Calculated properties

| formula | symmetry | system | functional | result | experiment |
|---|---|---|---|---|---|
| V<sub>4</sub>NbZr | Cm, monoclinic | - | PBEsol | average volume per atom 15.3 Å^3/atom | - |
| corundum-type gallium sesquioxide | - | shear strain of +2.25% between the [11-20] and [1-100] directions | HSE06 | calculated direct band gap 4.759 eV; median ħω of optical transitions 11.90 eV | unstrained Ga2O3 (α (corundum), R-3c): smallest direct gap 5.3 eV |